At the PBEsol ΔSCF on r²SCAN+rVV10 geometries level, a surface Zn atom (bonded to 4 O; 1.3 Å below the adsorbate-free surface's top heavy atom; one of 2 alike) beside the adsorbed product of the step O-ZnMe* + H2O → O-Zn(OH)* + CH4 (earlier: ZnMe2 binds at O-H and loses Me as CH4) on hydroxylated wurtzite ZnO(0001), with 5.6 bridging OH per nm² (coverage 0.92 per nm²) (remark: its lab check passed, but had no case like this; the slab has an unscreened polarization field; the slab's own field lowers the top's lines by roughly 0.2 eV against the substrate's; the product may have lower forms) shows a ΔE_B(Zn 2p3/2) relative to the substrate line of 0.27 eV.